Calculated properties

diffusion of the Si self-interstitial along the (103)[010] symmetric tilt grain boundary in C11b WSi2 | RPBE (remark: not checked against measurements) | migration barrier in the easiest direction minus the bulk's, plus the segregation energy: -1.20 eV
diffusion of the Si vacancy along the coincidence interface of tetragonal MoSi2(110) with two sheets of graphene, matched at 4:13 surface cells, rotated by 13.9°, graphene strained by 2.1% and 1.8% | r2SCAN+rVV10 (remark: the same calculation in r2SCAN missed its lab check; an idealized interface) | migration barrier in the easiest direction minus the bulk's, plus the segregation energy: -1.23 eV